Calculated properties

We ran PBE+D3(BJ) on a (010) slab of AuAg [Pmmn, No. 59] (8.1 Å slab) (remark: doubtful: it includes the strain energy of another functional's geometry) and found that its specific surface energy is 1.53 J/m².
When NbMoS4 [P-6m2, No. 187] is calculated with r²SCAN, the density of states within about 0.4 eV of the Fermi energy is 0.353 states/eV per atom.
We ran vdW-DF-cx on a neutral Ge-on-Ga antisite in Ge2SbGaTe5 [P3m1] (36-atom cell) and found that its density of states within about 0.4 eV of the Fermi energy is 0.334 states/eV per atom.
We ran HSE06@PBE on a nanosheet of gallium(II) sulfide (GaS) [P63mc, No. 186] (3 monolayers) and found that its electron affinity (EA) is 3.70 eV.
We ran GGA-PBE on Li substituting for Ni (site 1 of 2) in Ni2ZrTiO6 [R3] (1 in 8) and found that its unit-cell parameter a is 5.207 angstrom, its c lattice constant is 13.84 angstrom, its average distance from the dopant site to its 6 nearest neighbors is 2.175 angstrom and its relative change in volume per atom is -0.558 %.
We ran GGA-PBEsol on SnGe2SiO8 [Pm, No. 6] and found that its orientationally averaged electronic relative permittivity εr,∞ is 4.255 and its long-wavelength refractive index n∞ averaged over polarisation directions is 2.063.
When Va_{Al}⁰ in Sc2InAlO6 [R3, No. 146] (40-atom supercell) is calculated with LDA, the calculated widest gap in the density of states around EF is 3.519 eV and the calculated energy gap between occupied and unoccupied states is 0.071 eV.
When the (010) surface of Cd2HgSTe2 [Imm2] (4.5 Å film) is calculated with r²SCAN+rVV10, the electron affinity (EA) is 4.17 eV.
We ran GGA-PBEsol on Si3Ge5 [P-43m, No. 215] and found that its compression modulus is 78 GPa.
When a (11-20) slab of hcp copper (6.4 Å slab) is calculated with GGA-PBEsol, the density of states within about 0.2 eV of the Fermi energy is 0.315 states/eV per atom.
We ran AM05 on GeSi4 [C2/m] and found that its calculated min. direct gap is 0.870 eV.
When the (110) surface of WGeSi [I4mm] (6.9 Å film) is calculated with LDA, the density of states within about 0.2 eV of the Fermi energy is 0.679 states/eV per atom.